Ni3In6Pb in Pmmn by DFT (r2SCAN) => cell volume per atom 20.1 Å³/atom
MnFe6Al5 in Cmmm by DFT (r2SCAN) => calculated bandgap energy 0.00 eV